Simulation summary

Pd2TiZn3 [P4mm], lithium substitutional on zinc (next to 5 Pd, 1 Ti and 8 Zn), 1 in 12 / HISS (remark: doubtful) / total spin moment ms of the cell 4.235 μB
hafnium silicate [I41/amd], tungsten substitutional on silicon, 1 in 8 / LDA / total spin moment ms of the cell 2 μB / maximum spin magnetic moment on a single atom 1.271 μB
L12-ordered CoPt3, chromium substitutional on cobalt, 1 in 8 / HSE06 (remark: doubtful) / total spin moment ms of the cell 25.87 μB
ilmenite nickel titanate [R-3], scandium substitutional on nickel, 25% Sc / r²SCAN+rVV10 (remark: not the ground state) / total spin moment ms of the cell 5 μB / maximum spin magnetic moment on a single atom 1.572 μB
Mg2S3SeZn2 [Pm], phosphorus substitutional on sulfur (site 1 of 3), 1 in 12 / r²SCAN+rVV10 / total spin moment ms of the cell 1 μB / maximum spin magnetic moment on a single atom 0.370 μB
CrO8Rb3 [I-42m], manganese substitutional on chromium, 1 in 4 / PBEsol / total spin moment ms of the cell 3 μB / maximum spin magnetic moment on a single atom 0.985 μB
CaCuGe2SiSr [Fmmm], titanium substitutional on calcium, 1 in 4 / r2SCAN (remark: doubtful: two programs disagree under PBEsol) / total spin moment ms of the cell 1.853 μB / maximum spin magnetic moment on a single atom 1.589 μB
C8Si7Ti [Cm], nitrogen substitutional on carbon (site 6 of 8), 1 in 16 / PBEsol (remark: doubtful: the moment doesn't fit the electron count, so bands are partly filled on this k-mesh) / total spin moment ms of the cell 0.812 μB / maximum spin magnetic moment on a single atom 0.214 μB
BaLaNO [R3m], neutral Ba-on-La antisite, 28-atom cell / r²SCAN+D4 / total spin moment ms of the cell 1 μB / maximum spin magnetic moment on a single atom 0.172 μB
GeO, Al substituting for Ge in a sheet, 12.5% Al / PBEsol / total spin moment ms of the cell 1 μB / maximum spin magnetic moment on a single atom 0.086 μB
barium metaniobate [C2/m], neutral copper interstitial, 27-atom cell / PBEsol (remark: doubtful) / total spin moment ms of the cell 0.106 μB / maximum spin magnetic moment on a single atom 0.021 μB
CaNa2O4Zn2 [C2/m], gold substitutional on zinc, 1 in 6 / PBEsol / total spin moment ms of the cell 1 μB / maximum spin magnetic moment on a single atom 0.123 μB